Computed values

Q: What does HSE06-D3(BJ)//r²SCAN+rVV10 give for the etch step (*Si)2(*SiH)SiH + NH3(g) → (*Si)(*SiH)SiH(NH2) + *SiH (NH3 breaking the Si-Si back bond) on Si(100)-(2×1), with one H on each dimer atom (1.18 nm² cell) (remark: not checked against measurements)?
A: The binding energy of the reactant on the surface before reaction (negative if bound) is -0.27 eV and the energy change from the separated reactants to the product is 0.36 eV.

Q: What does r²SCAN+rVV10 give for the reaction O-SiHCl2* + NH3 → O-SiHCl(NH2)* + HCl (co-reactant's ligand exchange; following O-H* + SiHCl3 → O-SiHCl2* + HCl; the grafted Si is bonded to one O of the surface) on α-cristobalite SiO2(101) with 4.9 single silanols per nm² (1.63 nm² cell) (remark: not checked against measurements)?
A: The pre-reaction adsorption energy, negative when bound is -0.75 eV, the overall reaction energy, from separated reactants to separated products is 0.18 eV, the reaction energy for the lowest-energy site found, between separated reactants and separated products is 0.04 eV, the energy of the adsorbed products relative to the separated reactants, before desorption is -0.35 eV and the E_des of the gaseous product is 0.53 eV.

Q: What does ωB97M-V//r²SCAN+rVV10 with a CCSD(T) cluster correction give for the reaction Si-H* + SiH2Cl2 → Si-SiH2Cl* + HCl (ligand exchange on a hydrogen-ended surface) on Si0.5Ge0.5(100)-(2×1), with one H on each dimer atom (1.22 nm² cell) (remark: not checked against measurements; one random arrangement of the alloy)?
A: The pre-reaction adsorption energy, negative when bound is -0.36 eV, the overall reaction energy, from separated reactants to separated products is 0.60 eV, the energy of the adsorbed products relative to the separated reactants, before desorption is 0.39 eV and the E_des of the gaseous product is 0.21 eV.